{"compound": "Bi2Te3-type In2Te3", "method": "r²SCAN+D3(BJ)", "mass density [g/cm³]": 6.593, "mean distance to the closest neighbouring atom [Å]": 2.933, "a [Å]": 4.270, "lattice parameter c [Å]": 29.30, "mean radius of the first coordination shell around the tellurium site [Å]": 3.013, "lab value": "a = 4.27, c = 29.65 Å (tetradymite type, high-pressure phase); In2Te3 (F-43m): density = 5.8 g/cm³"}
{"compound": "BiSn2Au6Ni3", "space_group": "P3m1", "method": "DFT-r2SCAN", "mass density [g/cm³]": 13.45, "mean distance to the closest neighbouring atom [Å]": 2.670, "a [Å]": 4.278, "lattice parameter c [Å]": 14.06, "mean radius of the first coordination shell around the gold site [Å]": 2.994}